First-principles data

Q: What does PBEsol on r²SCAN geometries give for In diffusion by exchange with a vacancy in cubic RhAl (space group Pm-3m, cubic) (on Rh's site, paired with a vacancy of Rh) (remark: not checked against measurements; may not be converged with the cell's size)?
A: The impurity–vacancy binding energy (positive if attractive) is 0.28 eV.

Q: What does HSE06 ΔSCF on r²SCAN geometries give for an In atom (with a share of the trapped electrons; neighbours O at 2.12, 2.15, 2.18, 2.22 and 2.61 Å; nearest metal Ga at 2.61 Å; 3.73 Å from the defect) at interstitial H (charge -1; as a hydroxyl; nearest metals Ga at 2.3 Å, In at 2.4 Å, Ga at 2.6 Å, In at 2.6 Å and In at 3.4 Å) in amorphous ternary oxide containing indium and gallium in a mole ratio of 3 to 1 (remark: not checked against measurements; a learned potential made the glass; it may ionize in a larger cell; metals trap two of the electrons, and in HSE06 such forms are almost never as stable as charge +1; without the cell's charged background, about 0.2 eV higher per unit of positive charge)?
A: The ΔBE(In 3d) relative to the In mean in the defect-free film is -0.71 eV.

Q: What does HSE06 hybrid DFT give for Sb on Si's site next to interstitial Si in diamond cubic Si (space group Fd-3m) (net spin 0 μB at charge +1 and 1 μB at charge 0, in a metastable form at charge +1) (remark: it has rearranged away from the named sites; such energies were too low in their lab check)?
A: The vertical luminescence energy for conduction-band electron capture, initial defect charge +1 is 0.91 eV, the vertical electron photoionization energy of the defect in charge state 0 is 0.99 eV, the vertical emission energy for recombination of a valence band hole with the defect in charge state 0 is 0.15 eV and the optical ionization energy (vertical) for hole detrapping from charge +1 is 0.22 eV.

Task: estimate the HSE06 on r²SCAN geometries result for a Ga atom (bonded to 4 O at 1.82 to 1.92 Å) in amorphous Ga-Zn oxide (Ga:Zn = 5:1) (defect-free, quenched sample 7) (remark: such values missed their lab check; a learned potential made the glass).
Answer: ⁷¹Ga NMR quadrupolar coupling parameter C_Q 19.0 MHz

Q: What does HSE06 + transition-state theory with r²SCAN prefactors give for interstitial hydrogen in amorphous indium gallium zinc oxide (In:Ga:Zn = 2:1:1) (171-atom sample no. 7) (remark: a learned potential made the glass; the activation energy is too high, to judge by measurements)?
A: The log10 D (cm²/s) at 100 °C, q = +1 is -16.3.

Q: What does HSE06 hybrid DFT give for a $\mathrm{Au_{i}}$ center in monoclinic Al$_7$BN$_8$ (space group Cm, monoclinic) (an ordered alloy) (remark: a lower state may be missing; the carriers may be the host's own; a charge may not be stable; this method missed its lab check)?
A: The lowest stable defect charge state is -3 e.

Task: estimate the HISS result for a near-interface Ga vacancy, SiO$_2$ on the polar faces of GaN (1.2 Å into the GaN from interface 2, the N face, (000-1), of GaN against SiO2, at a site bonded to 4 N) (remark: one site in one model; the defect moves or rebonds away from this site; includes a wider rearrangement of the stack; not converged with the cell's size; the same calculation in HSE06 missed its lab check).
Answer: effective U for charge state 0 1.05 eV and effective U for charge state -1 -0.68 eV

Q: What does RPBE ΔSCF on r²SCAN+rVV10 geometries give for a C atom (in C6H5CoO; bonded to H, 2 C and Co; one of 5 alike) of the adsorbed product of the step CoCp(CO)2 → Co(C5H5)(CO)* + CO* on bare (111)-oriented platinum surface (coverage 0.94 per nm²) (remark: not checked against measurements; not fully relaxed in its magnetic state; the product may have lower forms)?
A: The core-level C 1s binding-energy shift (relative to C bonded to H, 2 C and Co in gaseous CoCp(CO)2, after adding the adsorbate-free surface's work function) is -1.19 eV.

Q: What does B2GP-PLYP-D3(BJ)//ωB97X-D3(BJ) give for the gas-phase dissociative ionization e⁻ + Hf(NMe2)2(OH) → Hf(NMe2)(OH) + NMe2⁺ (rearranged) + 2 e⁻ (remark: not checked against measurements)?
A: The E$_{th}$ (thermochemical, 0 K) is 9.51 eV.

Q: What does LC-ωPBE-D3(BJ)/SMD//B3LYP-D4 give for HF-mediated Si–Ge bond scission in the SiGe model cluster Si(OH)$_3$-Ge(GeH$_3$)$_3$ in water (3 further explicit waters, etchant at 1 mol/L, associative path) (remark: this method missed its lab check; ωB97M-V's barriers for Ge and SiGe are far above those from measured etch rates)?
A: The Gibbs free energy of activation ΔG‡ at 25 °C for the greatest climb from the reactants or any previously reached minimum is 64.7 kJ/mol and the log10 of the per-bond transition state theory rate in s⁻¹ at 25 °C in 1 M etchant is 1.5.

Q: What does LAK on r²SCAN geometries give for InN (P63mc) with S on 6.25% of the N sites (2.0×10²¹ cm⁻³) (periodic array of neutral dopants, at the undoped r2SCAN lattice, no spin-orbit coupling) (remark: not checked against measurements)?
A: The Fermi level position above the CBM (pristine host, same electron density, compensating jellium) is 2.031 eV.

Q: What does HSE06 hybrid DFT give for Li on Mg's site next to N on O's site in MgO (space group Fm-3m) (charge 0, spin 1, about C2v symmetry, nucleus: O with 6 Mg at 2.09 to 2.14 Å, 2.92 Å from the atom with the most spin, mean of 2 alike)?
A: The N$_p$↑ − N$_p$↓ in the atom's PAW sphere is 0.043 electrons.

Task: estimate the HSE06 hybrid DFT result for the ($\mathrm{Mg_{Al}}$ + $\mathrm{V_{O}}$) complex in rhombohedral perovskite LaAlO$_3$ (in its lowest form at each charge) (remark: rough, as the host's stress is far from linear; the supercell may bias an open shell's anisotropy; it may have changed its form; not checked against measurements).
Answer: formation energy at -2% (001) biaxial strain relative to the unstrained crystal, q = 0 146 meV

Q: What does binary-encounter-Bethe (BEB) theory on G0W0 levels//ωB97X-D3(BJ) give for gaseous Fe(chd)(CO)2 (name: dicarbonyl(1,3-cyclohexadiene)iron) (remark: not checked against measurements; a ground state's spin is unsure)?
A: The Maxwellian EII rate coefficient at kT_e = 2 eV is 9.6e-16 m³/s, the Maxwellian EII rate coefficient at kT_e = 3 eV is 6.1e-15 m³/s, the Maxwellian EII rate coefficient at kT_e = 5 eV is 3.5e-14 m³/s and the Maxwellian EII rate coefficient at kT_e = 10 eV is 1.7e-13 m³/s.

Q: What does ωB97M-V//ωB97X-D3(BJ) give for the gas-phase dissociation MoCl(NCMe)2⁻ → MoCl(NCMe)⁻ (rearranged) + MeCN (NCMe: acetonitrile) (remark: not checked against measurements; the ion may have a lower form)?
A: The energy of dissociation at 0 K is 1.67 eV.

Q: What does HSE06 hybrid DFT give for As on N's site next to Cd on Ga's site in wurtzite GaN (space group P63mc) (charge 0, spin 1/2, about Cs symmetry, nucleus: N with 4 Ga at 1.94 to 1.96 Å, 3.2 Å from the atom with the most spin, mean of 2 alike)?
A: The ¹⁴N HFC principal value A$_{ii}$ (lowest in magnitude) is 5.65 MHz, the ¹⁴N principal hyperfine coupling constant (middle by magnitude) is 5.66 MHz, the largest-magnitude principal component of the nitrogen-14 hyperfine interaction is 12.8 MHz and the core contribution to A$_{iso}$(¹⁴N) is -2.29 MHz.

Q: What does HISS give for a vacancy of Sn in rutile SnO2 (space group P42/mnm) (net spin 1 μB at charge -3 and 0 μB at charge -4) (remark: an unsure charge correction; such barriers missed their lab check, and real ones can be far lower)?
A: The electron capture barrier E$_b$ (classical, CCD, initial charge state q = -3) is 0.06 eV, the activation barrier for capture of an electron at charge -3, Marcus model is 0.05 eV and the hole capture barrier from Marcus theory (initial charge state -4) is 0.51 eV.

Q: What does ωB97X-D3(BJ) give for the gas-phase abstraction Rh(EtCp)(CO)2 + F → Rh(cyclo[C(CHCH3)CHCHCHCH])(CO)2 + HF?
A: The charge on Rh in the first product from Hirshfeld population analysis is 0.21 e, the F–H internuclear separation for the new bond in the second-listed product is 0.93 Å, the F-H Mayer BO (bond formed, product 2) is 0.97 and the net charge on F in the second product from Hirshfeld population analysis is -0.22 e.

Task: estimate the HISS result for threefold-coordinated Si with back bonds to one Ge, one O and one Si near the interface of HfO$_2$/SiO$_2$ on Si-strained Si$_{0.5}$Ge$_{0.5}$(001) (0.4 Å into the Si0.5Ge0.5 from interface 4, the lower (001) face of Si0.5Ge0.5 against SiO2, total charge 0, reaction: Si-H + H′2 → Si-H′ + HH′) (remark: one path at one site in one model; the same calculation in HSE06 missed its lab check).
Answer: energy barrier from the initial state to the transition state 2.48 eV

Task: estimate the r²SCAN+rVV10//rev-vdW-DF2 result for SiCl$_3$CH$_3$* → CH$_3$* + SiCl$_3$* on Si/Ti-terminated Ti$_5$Si$_3$(0001) (remark: the same calculation in rev-vdW-DF2 missed its lab check; run without spin, with rev-vdW-DF2's change with spin added; the program warned about an electronic state; only an estimate, as no saddle converged).
Answer: energy barrier for the surface reaction from the adsorbed initial state 0.34 eV and energy of the activated complex relative to the reactant in the gas phase -0.77 eV

Q: What does HSE06 hybrid DFT give for N on O's site next to Sc on Hf's site in HfZrO4 (space group Pc) (polar orthorhombic phase, Hf and Zr in alternate (001) planes, charge +3, spin 1/2, on the O site with 2 Hf and 1 Zr at a mean 2.11 Å, about C1 symmetry, nucleus: O with 2 Hf at 2.12 to 2.21 Å and 2 Zr at 2.14 to 2.30 Å, 2.53 Å from the atom with the most spin)?
A: The N$_p$↑ − N$_p$↓ in the atom's PAW sphere is 0.014 electrons.

Task: estimate the r2SCAN meta-GGA result for an O atom (bonded to 1 Ga and 2 Zn at 1.83 to 1.93 Å) in a-InGaZnO (In:Ga:Zn = 1:3:6) (defect-free, quenched sample 7) (remark: such values missed their lab check; a learned potential made the glass).
Answer: electric quadrupole coupling constant C_Q of the O-17 nucleus 4.00 MHz and quadrupolar asymmetry 0.46

Task: estimate the RPBE//r²SCAN+rVV10 result for the reaction O-H* + Co(EtCp)2 → O-Co(EtCp)* + EtCpH (first ligand exchange) on OH-terminated α-cristobalite SiO$_2$(101), 4.9 single SiOH/nm² (1.63 nm² cell) (remark: not checked against measurements; its electronic state is in doubt).
Answer: reaction energy with both reactants and products at infinite separation 1.03 eV, E(separated products, best site found) − E(separated reactants) 1.10 eV and desorption energy of the gaseous product -0.33 eV

Task: estimate the harmonic transition-state theory on r²SCAN+rVV10//rev-vdW-DF2 result for the reaction AlH3(N(CH3)3)* → AlH3* + N(CH3)3* on Al-terminated Al3Ti(110) precovered with 10.0 Cl per nm² (1.4 nm² cell) (remark: the same calculation in rev-vdW-DF2 missed its lab check on clean surfaces' barriers; the surface itself rearranges; an adsorbed state may be short-lived; it may split as it lands; the layer has a lower arrangement that the search missed; the barrier may be too high, as the path starts above the reactants' lowest state; the saddle has no imaginary mode on a rigid slab; the layer rearranges into a higher form than its reference, and a lower one may exist; may include a further rebuilding of the surface; may be too fast, as any rise to the separated fragments isn't counted).
Answer: log10(k$_1$/s⁻¹), forward step, T = 200 °C -7.5, log10(k$_1$/s⁻¹), forward step, T = 300 °C -3.8 and log10(k$_1$/s⁻¹), forward step, T = 400 °C -1.2